First-principles data

r²SCAN+U predicts that Na4NiCo3O8 in R-3m, #166 has a volume of 9.4 Å³ per atom.

DFT-r2SCAN predicts that YPt2CuGa in I-4m2, #119 has a plasma frequency of 5.06 eV, a rms Fermi velocity of 6.61 ×10⁵ m/s, a resistivity times mean free path of 13.2 ×10⁻¹⁶ Ω m², a lowest plasma frequency of 4.88 eV, a highest plasma frequency of 5.15 eV and a resistivity times mean free path along best axis of 12.6 ×10⁻¹⁶ Ω m².

DFT-r2SCAN predicts that BaAuAl6 in P4/mmm, #123 has a states at the Fermi level of 0.25 per eV per atom.

r²SCAN+rVV10 gives Cs3Ag3As2 in R-3m, #166 an electrons per atom (filled shells, As 4p) of 4.4 and a band centre from the valence band top (filled shells, As 4p) of -1.16 eV.

DFT-HSE06 gives In3V2F9 in R-3c, #167 a theoretical band gap of 3.33 eV.

DFT-r2SCAN predicts that MnPd6Zn in P4/mmm, #123 has a largest spin moment within a sphere of 4.13 μB.

DFT-HSE06 predicts that Ba2CuAu6In in C2/m, #12 has a theoretical band gap of 0.00 eV.

DFT-r2SCAN gives YRh4Ga2Al in R-3m, #166 a theoretical band gap of 0.00 eV.